Task: estimate the LAK on r²SCAN geometries result for a Zn atom (bonded to 4 O; 3.21 Å from the defect) at interstitial H (charge +1; as a hydroxyl; nearest metals Ga at 2.3 Å, In at 2.7 Å, In at 2.7 Å, In at 2.9 Å and In at 2.9 Å) in amorphous In-Ga-Zn oxide (In:Ga:Zn = 3:1:2) (remark: such values missed their lab check; a learned potential made the glass; includes a lasting rearrangement of the glass).
Answer: zinc-67 quadrupolar coupling C_Q -22.8 MHz

Q: What does r2SCAN give for a Zn atom (bonded to 4 O at 1.93 to 2.00 Å) in a-InZnO (In:Zn = 1:2) (non-defective cell, melt-quench realization 7) (remark: such values missed their lab check; a learned potential made the glass)?
A: The zinc-67 quadrupolar coupling C_Q is 23.7 MHz and the quadrupole asymmetry parameter η is 0.53.

Q: What does HSE06 on r²SCAN geometries give for a Zn atom (bonded to 4 O; 2.61 Å from the defect) (the lower in coupling of 2 such) at an O vacancy holding two H (charge +2; as one H on metal and a hydroxyl; the missing O was bonded to 3 In and 1 Zn; nearest metals In at 2.0 Å, Zn at 2.3 Å, In at 2.4 Å, In at 2.8 Å and Zn at 2.8 Å) in amorphous In-Ga-Zn oxide (In:Ga:Zn = 2:1:3) (remark: such values missed their lab check; a learned potential made the glass)?
A: The zinc-67 quadrupolar coupling C_Q is -10.6 MHz.

Q: What does HSE06 on r²SCAN geometries give for a Zn atom (bonded to 4 O; 3.83 Å from the defect) at an O vacancy (charge 0; the missing O was bonded to 1 Ga and 3 Zn; nearest metals Ga at 1.4 Å, Zn at 1.7 Å, Zn at 2.0 Å, Zn at 2.3 Å and Zn at 3.4 Å) in a-GaZnO (Ga:Zn = 1:5) (remark: such values missed their lab check; a learned potential made the glass)?
A: The zinc-67 quadrupolar coupling C_Q is 17.1 MHz.